{"formula": "tetragonal RuNi2Cu2Al5(110) surface", "sg": "P4/mmm", "case": "thickness t = 8.4 Å", "xc": "HSE06", "DOS within ~0.2 eV of EF [states/eV per atom]": 0.284}
{"formula": "hexagonal LaPdSi(11-20) surface", "sg": "P6_3/mmc", "case": "thickness t = 4.2 Å", "xc": "HSE06", "DOS within ~0.2 eV of EF [states/eV per atom]": 0.736}